{"formula": "Sn at the Σ11 (113)[1-10] symmetric tilt grain boundary in bcc Mo", "case": "one solute atom per 0.99 nm²", "xc": "RPBE", "remark": "the same calculation in r2SCAN missed its lab check", "segregation energy at the most stable site, relative to a substitutional site in bulk Mo (negative = favorable segregation) [eV]": -1.27}